{"compound": "Sr8AsP5", "space_group": "I-4", "method": "r2SCAN+rVV10", "elastic constant (C16) [GPa]": -1.9}